Calculated properties

At the DFT (r2SCAN) level, ordered Ni<sub>3</sub>Sn<sub>0.5</sub>Ge<sub>0.5</sub> (space group P4/mmm) shows an abs. cross section per particle volume (small sphere in water, 400–700 nm) of 20 μm²/μm³ and an abs. cross section per particle volume (small sphere in water, 700–1350 nm) of 2.5 μm²/μm³.

According to DFT (r2SCAN), MgAl (space group I4<sub>1</sub>/a) has an unsigned quadrupole coupling constant (QCC) of Al of 2.34 MHz and a highest Al NQR frequency of 0.641 MHz.